N12 gives orthorhombic CuRu5WMo in Amm2 (remark: doubtful: it includes the strain energy of another functional's geometry) an energy of mixing from W2Ru5Cu and Mo2Ru5Cu in the Amm2 structure of -0.055 meV/atom.